First-principles data

Q: What does r2SCAN give for Bi₂Cd₂Ba (space group I4/mmm, no. 139)?
A: The mass per unit volume is 7.89 g cm⁻³, the signed distance to the hull of all other phases (positive above) is 30 meV atom⁻¹, the atomization energy per atom is 2.28 eV/atom and the N(E_F) is 0.06 per eV per atom.